amorphous HfO2 with a surface fluorine density of 6.7 nm⁻², surface O atom (bonded to O and 3 Hf; 4.7 Å below the adsorbate-free surface's top heavy atom; one of 2 alike) beside reacted F2 (split into 2 × F (on Hf)), θ = 0.84 nm⁻² by r2SCAN on r2SCAN+rVV10 geometries (remark: one small patch, and a learned potential made the glass; the surface is metastable, as it has a lower form; other products may be lower) => Bader charge of O (ground state) -0.68 e, range of the initial-state O 1s shifts over the like atoms (highest less lowest) 0.31 eV